RPBE+U gives SrCu2B2O6 (space group I4/mcm) (+2% biaxial strain in the (100) plane) (remark: not the ground state; doubtful) a net magnetic moment of 0.18 μB per atom.

PBE+U gives Ni2YEuB8 (space group No. 139) a net magnetic moment of 0.58 μB per atom.